DFT results

With r²SCAN molecular dynamics, we obtain for the recoil ejection of H from the surface of H-terminated Si$_{0.5}$Ge$_{0.5}$(100)-(2×1) (one H per dimer atom) after addition of 0.8 HCl per nm² (outward normal impulse on the hydrogen atom, bound to 1 surface germanium atom and recessed 0.41 Å from the highest atom, 1.22 nm² simulation cell at 0 K) (remark: not checked against measurements; from the kinematics of one elastic head-on hit from behind, so not a sputtering threshold) a binary-collision lower limit on the He ion energy needed for the threshold recoil of 5.05 eV, a binary-collision lower limit on the Ne ion energy needed for the threshold recoil of 17.9 eV, a binary-collision lower limit on the Ar ion energy needed for the threshold recoil of 33.8 eV, a binary-collision lower limit on the Kr ion energy needed for the threshold recoil of 69.1 eV, a binary-collision lower limit on the Xe ion energy needed for the threshold recoil of 107 eV and an electron beam energy at the knock-on threshold of 1.49 keV.
Calculations on Ga on Al's site next to a vacancy of N in wurtzite AlN (P63mc) (net spin 1 μB at charge 0 and 0 μB at charge -1, in a metastable form at charge 0) with DD-r²SCAN (remark: a lower electronic state was found; such values missed their lab check) yield an emission FWHM at 0 K for electron capture in charge state 0 of 0.52 eV and a 0 K emission peak width (FWHM) for capture of a VBM hole by the -1 charge state of 0.54 eV.
Calculations on a single Mg adatom on Au(111) with DFT-PBEsol (remark: the same calculation in r2SCAN+rVV10 missed its lab check on barriers) yield an adatom migration barrier for hopping in the most favourable direction of 0.057 eV and an exchange diffusion barrier with a surface atom of 0.787 eV.
Calculations on the reaction Si-H* + V(NMe2)4 → Si-V(NMe2)3* + HNMe2 (ligand exchange on a hydrogen-ended surface) on Si(100)-(2×1):H, one H per surface dimer atom (1.18 nm² supercell) with RPBE//r²SCAN+rVV10 (remark: not checked against measurements) yield a ΔE$_{ads}$ before reaction (negative if bound) of 0.65 eV, an E$_{rxn}$ (separated products vs. separated reactants) of 0.69 eV, a reaction energy from separated reactants to adsorbed products, before desorption of 1.75 eV and a desorption energy E$_{des}$ (gaseous product) of -1.06 eV.
With r²SCAN+rVV10, we obtain for Mo(CO)6 precursor or reactant on an unpassivated β-Si3N4(0001) surface (adsorbed without dissociation, 0.67/nm²) (remark: the surface is metastable, as it has a lower form; at best metastable, as a reacted form is lower in r2SCAN+rVV10) a shortest Mo_ads–Si_surf bond distance of 2.56 Å, a shortest O_ads–Si_surf bond distance of 1.69 Å, a shortest C_ads–N_surf bond distance of 1.34 Å, a largest-magnitude change in C-O bond length on adsorption (signed) of 0.232 Å and a largest-magnitude change in Mo-C bond length on adsorption (signed) of 0.168 Å.
Calculations on the reaction Al(C2H5)3* → Al(C2H5)2* + C2H5* on Al-terminated γ-TiAl(110) precovered with 3.7 N(CH3)2 per nm² (1.37 nm² cell) with r²SCAN+rVV10//rev-vdW-DF2 (remark: the same calculation in rev-vdW-DF2 missed its lab check on clean surfaces' barriers; the barrier may be far too high, as the path may not begin at the reactant's lowest pose; the layer rearranges into a higher form than its reference, and a lower one may exist; getting through the layer probably has a higher barrier; the slab's lower magnetic state isn't used; it binds differently on the clean surface) yield an E$_{TS}$(covered) − E$_{TS}$(clean), both relative to the gas phase of 1.35 eV.
Calculations on the O atom (of those within 4 Å) whose 1s level changes most at an O vacancy holding one H (charge +1) in amorphous indium-zinc oxide (2:1 In:Zn) with DFT-r2SCAN (remark: such values missed their lab check; a learned potential made the glass; some sites aren't minima in HSE06; some sites include a lasting rearrangement of the glass) yield a site-averaged ¹⁷O quadrupolar coupling magnitude abs(C_Q) over 7 sites bonded to 4 In of 2.16 MHz.
With rev-vdW-DF2, we obtain for Ru(dmbd)(CO)3 adsorbed on Ru(10-15) precovered with 11.8 H per nm² (1.69 nm² cell, dmbd: 2,3-dimethylbutadiene) (remark: this method missed its lab check on clean surfaces; an adsorbed state may be short-lived; it may split as it lands) an adsorption energy E$_{ads}$ (negative = bound) of -2.81 eV and an adsorption energy difference from the bare surface (positive if weaker) of 2.04 eV.
With DD-PBE0 on HSE06 geometries, we obtain for Sc at the Si position adjacent to the F interstitial in 4H-silicon carbide (4H polytype, charge +1, spin 1/2, on the quasi-cubic site of Si, about Cs symmetry, nucleus: Sc with 1 F at 1.88 Å, 4 C at 2.06 to 2.20 Å and 3 Si at 2.60 Å, part of the defect, 2.17 Å from the atom with the most spin) an atomic spin population (Voronoi partitioning) of 0.091 electrons.
Calculations on the (375) surface of NiSi2 (fluorite structure, unreconstructed, terrace ending in a whole Si-Ni-Si layer, vicinal to (111), second lowest-energy edge termination in PBEsol at midway chemical potentials, whose least coordinated atom is Si with 5 neighbours, stoichiometric) with DFT-PBEsol (remark: not checked against measurements) yield an E$_{vac}$ − E$_F$ of 4.82 eV.
With DFT-r2SCAN, we obtain for a Ge vacancy adjacent to the H interstitial in hexagonal germanium oxide (defect charge of -3) (remark: such values missed their lab check; an unsure alignment) an initial-state Ge 2p core-level binding energy shift relative to the pristine crystal for an atom 3.4 Å from the defect center (higher value of 2 inequivalent site types at that distance) of -1.76 eV, a Ge 2p binding energy shift relative to defect-free bulk in the initial-state approximation (single atom 4.4 Å from the defect centre) of -1.92 eV, a Ge 2p binding energy shift relative to defect-free bulk in the initial-state approximation (single atom 4.5 Å from the defect centre) of -1.94 eV, an initial-state O 1s core-level shift (CLS) in binding energy vs. pristine bulk, mean over 2 atoms 4.5 Å from the defect centre of -2.01 eV, an initial-state O 1s core-level binding energy shift relative to pristine bulk for an atom 4.8 Å from the defect center (3rd highest value among 3 inequivalent site types at that distance) of -2.25 eV and an initial-state O 1s core-level shift (ΔBE) from pristine bulk for one atom in the shell 4.8 Å from the defect center, ranked 2nd of the shell's 3 site classes by decreasing value of -2.18 eV.
Calculations on La at the Al position adjacent to an O self-interstitial in α-aluminium oxide (R$\bar{3}$c) (charge +2, spin 1, about C1 symmetry, nucleus: O with 3 Al at 1.85 to 1.95 Å and 1 La at 2.54 Å, 6.03 Å from the atom with the most spin) with PBEsol on HSE06 geometries yield an isotropic hyperfine parameter a for ¹⁷O of -7.00 MHz, an electron–nuclear dipolar coupling constant T for ¹⁷O (A∥ = A$_{iso}$ + 2T) of -6.91 MHz, a ¹⁷O NQCC of 2.04 MHz and an atomic spin population (Voronoi partitioning) of 0.096 electrons.
Calculations on cleavage through a sheet of V on Mo sites in the (100) plane of Mo (Im-3m) (2.52 V per nm² or 1 per 4 primitive cells of the plane, neutral cell, cut between atomic planes 1.58 Å apart) with PBEsol on rescaled r²SCAN geometries (remark: not checked against measurements; may be of another magnetic state) yield a relaxed W$_{sep}$ (total for the two surfaces) of 7.19 J m⁻².
With B3LYP-D4/C-PCM, we obtain for the Ti(OH)$_3$-OTi(OH)$_3$ cluster model of TiO$_2$ at the fourth transition state of its aqueous Ti-O bond cleavage by H$_3$PO$_4$ (1 further explicit water, etchant at 1 mol/L, a path on which the metal first binds the new group; at this point: Ti-O breaks) a Ti-O bond distance (bond to the leaving group) of 2.753 Å and a modulus of the imaginary frequency ω$_i$ of 74 cm^-1.
Calculations on zinc blende Zn$_{0.67}$Mg$_{0.33}$O doped with Al on 8.33% of cation sites, charge-compensated by cation vacancies on 4.17% of cation sites (fully relaxed, single Zn$_{26}$Mg$_{16}$Al$_4$O$_{48}$ SQS) with r²SCAN+rVV10 yield an effective coordination of Zn atoms of 3.9, an average first-shell bond length of Zn of 1.965 Å, an effective coordination of Mg atoms of 3.9, an average first-shell bond length of Mg of 1.959 Å, an effective coordination of Al atoms of 3.9 and an average first-shell bond length of Al of 1.782 Å.
Calculations on the reaction O-H* + Cu(hfac)2 → O-Cu(hfac)* + Hhfac (first ligand exchange) on monoclinic HfO$_2$($\bar{1}$11) ALD starting surface with 2.3 terminal hydroxyls and 2.3 bridging hydroxyls (OH) per nm² (1.31 nm² supercell) with RPBE//r²SCAN+rVV10 (remark: r2SCAN+rVV10 missed its lab check on barriers; a higher saddle may lie on the way; a lower path may exist) yield an activation energy from the adsorbed state of 0.70 eV, a TS energy vs. separated reactants of 1.53 eV, a barrier for the back reaction out of an intermediate of 0.54 eV and a ΔE‡_overall, largest rise from any state to a subsequent one, desorption step included of 1.53 eV.
Calculations on the ligand transfer O* + SOF2 → O-SOF* + F*, which hands F to a top Mo atom (originally bonded to 6 O) on clean α-MoO$_3$(010) surface (1.29 nm² supercell) with ωB97M-V//r²SCAN+rVV10 (remark: not checked against measurements; the slab may be too thin) yield an activation energy from the adsorbed state of 2.03 eV, an E$_{TS}$ relative to the separated reactants of 1.78 eV, an energy barrier for the back reaction of 1.19 eV and a highest overall barrier between any state and a later state on the energy profile of 2.03 eV.
With ωB97M-V/SMD//B3LYP-D4 with no outer waters, we obtain for [Zr(C$_6$H$_5$O)(OH)(H$_2$O)$_6$]2+ in water (dodecahedral, singlet, ligand bound by 1 phenolic O; ligand, in any protonation state: phenolate) a Zr–O (ligand phenolic) Wiberg bond order of 0.80, a Zr–hydroxido Wiberg BO of 0.88, a smallest Zr–O(water) Wiberg bond index (WBI) of 0.28 and a largest Zr–O(water) Wiberg bond index of 0.34.
With DFT-r2SCAN, we obtain for migration of Mo atoms through the bulk rhodium lattice (remark: this method missed its lab check) an E$_m$(Mo_Rh–V_Rh) of 2.20 eV.
Calculations on an O atom (bonded to 2 In and 1 Ga; 2.72 Å from the defect) at an O vacancy holding one H (charge +1; as H on metal; the missing O was bonded to 2 In and 2 Ga; nearest metals Ga at 1.8 Å, In at 2.2 Å, Ga at 2.3 Å, In at 2.4 Å and Ga at 3.4 Å) in amorphous In-Ga oxide (In:Ga = 2:1) with DFT-r2SCAN (remark: such values missed their lab check; a learned potential made the glass; the structure isn't a minimum in HSE06) yield a ¹⁷O QCC (C_Q) of 5.14 MHz and a quadrupolar asymmetry of 0.84.
Calculations on a Cl atom (bonded to Al) of intact adsorbed AlMeCl2 on O-covered Ir(111) (0.25 ML, fcc sites, 2×2) (θ = 0.98 nm⁻²) with r²SCAN+rVV10 (remark: at best metastable, as a reacted form is lower) yield a bond length d(Cl-Al) of 2.13 Å and a height relative to the topmost heavy atom of the surface before adsorption of 2.3 Å.
With DFT-r2SCAN, we obtain for an O atom (bonded to 3 In and 1 Ga; 3.84 Å from the defect) at interstitial H (charge -1; as a hydroxyl; nearest metals In at 2.6 Å, In at 2.7 Å, In at 2.7 Å, In at 2.7 Å and In at 2.7 Å) in amorphous In-Ga-Zn oxide (In:Ga:Zn = 4:1:1) (remark: not checked against measurements; a learned potential made the glass; the structure isn't a minimum in HSE06; it may ionize in a larger cell; metals trap two of the electrons, and in HSE06 such forms are almost never as stable as charge +1; without the cell's charged background, about 0.2 eV higher per unit of positive charge; with the core hole its sign may differ) a ΔE$_B$(O 1s, initial state) with respect to the pristine-film O average of 0.34 eV and a change in the atom's initial-state O 1s binding energy on introducing the defect of 0.10 eV.
With r²SCAN+rVV10, we obtain for the band of the bend of CH bonded to two C and Hf (mixed with the Si-O stretch of OH bonded to Si; the 5th highest in wavenumber of 6 such; 5 modes per cell) at the reacting site after the step O-H* + HfCp2Cl2 → O-Hf(C5H5)2Cl* + HCl on low-cristobalite SiO$_2$(101) (single-silanol coverage: 4.9 nm⁻²) (1.6 nm² surface cell) (remark: not checked against measurements; the product may have lower forms) an IR band intensity per simulation cell (electric field along the surface normal) of 89 km/mol.
Calculations on B on In's site in bixbyite In2O3 (Ia-3) (C2-symmetric In site, charge +3, 1 unpaired electron, B relaxed off the site, no free-carrier scattering, 1e20 defects/cm³) with r²SCAN + T-matrix and Boltzmann transport (remark: this method missed its lab check on dopants that give free carriers; leaves out scattering by the defect's spin or reorientation) yield a κ$_{lat}$ at 300 K with the defects modeled as pure mass disorder of 12.8 W m-1 K-1.